Simulation summary

[r2SCAN+rVV10] bare W(110), reaction Hf(NMe2)4 → Hf(NMe2)3* + NMe2* (Hf(NMe2)4 = tetrakis(dimethylamido)hafnium) at a full inhibitor layer of 1-hexene (bound by BuCHCH2 → C6H11* + ½ H2; 3.4 per nm²), less one molecule per cell,, 1.48 nm² cell: Bader charge on the reacting W atom in the transition state = 0.41 e, Bader charge on the reacting Hf atom in the transition state = 2.32 e, Bader charge on the reacting N atom in the transition state = -1.15 e